We ran AM05 on Ti2N2O (Cmc21) (remark: doubtful) and found that its hole mass (harmonic mean over directions) is 1.777 m_e. When the (001) Ruddlesden-Popper barium orthoplumbate surface (I4/mmm) (20.1 Å thin film) is calculated with HSE06@PBE, the electron affinity is 2.84 eV. When rhombohedral WPBr (R3m) is calculated with PET-OMAD-S+D3(BJ) (machine-learned potential), the bulk modulus is 69 GPa. When the (110) monoclinic CaGa2C2 surface (P2/m) (10.2 Å thin film) is calculated with r²SCAN+rVV10 (remark: doubtful: it includes the strain energy of another functional's geometry), the surface energy is 0.27 J/m². We ran r²SCAN on the (11-20) CuPt-ordered In0.5Ga0.5Sb surface (R3m) (9.1 Å thin film) and found that its electron affinity is 3.96 eV. When an ultrathin sheet of monoclinic BiSb3Se2Te4 (Pm) (1-layer slab) is calculated with SevenNet-l3i5+D3(BJ) (machine-learned potential), the cleavage energy is 0.46 J/m². We ran PBEsol on Ti_{Ga} (site 3 of 3) in trigonal Ga3Al3P2As4 (P3m1) (on 1 of 9 sublattice sites) and found that its lattice constant a is 3.970 Å, its lattice constant c is 19.39 Å, its mean distance from the doped site to its 4 nearest neighbours is 2.440 Å and its change in volume per atom is 0.544 %. When rhombohedral ordered Ga0.5Al0.5Sb0.25As0.75 (R3m) is calculated with PET-MAD-S 1.6 (machine-learned potential) (remark: doubtful: the cell is unstable against strain in DFT), the bulk modulus is 62 GPa.